* Ir2RhTa (#123): SevenNet-l3i5 (machine-learned potential) bulk modulus 307 GPa
* YScGe2O7 (C2): PBEsol bulk modulus 131 GPa
* MoV (#227): HSE03 bulk modulus 248 GPa
* MgRh5 (P-62m): MACE-MPA-0 (machine-learned potential) bulk modulus 192 GPa
* Pd3Al (I4/mcm): HSE06 bulk modulus 167 GPa
* HfSH2 (#160): r2SCAN bulk modulus 131 GPa
* ZrNiO3 (#148): rigid-ion Morse (force field) bulk modulus 162 GPa
* CuKCs4O2Se (#123): MACE-MPA-0+D3(BJ) (machine-learned potential) bulk modulus 24 GPa
* InAlNa4I6 (#12): PET-OMat-S (machine-learned potential) bulk modulus 14 GPa
* Zn5SSe3Te (R3m): Stillinger-Weber (force field) bulk modulus 81 GPa
* Ta2NbAsB2 (Amm2): HSE12s (remark: doubtful: the cell is unstable against strain in DFT) bulk modulus 201 GPa
* NiVEuAs2 (#119): PBEsol bulk modulus 80 GPa
* Hf4C3N (P4/mmm): PET-MAD-S 1.6 (machine-learned potential) bulk modulus 222 GPa
* PtMoGe (#11): r2SCAN bulk modulus 205 GPa
* AlGa2InSbAs3 (#38): PET-MAD-S 1.6 (machine-learned potential) bulk modulus 58 GPa
* SnRbH (#11): PBEsol bulk modulus 14 GPa